Simulation summary

monoclinic K10MgSc8GeS20 [P2/m] was studied in r2SCANh, where its energy of formation equals -1.86 eV per atom.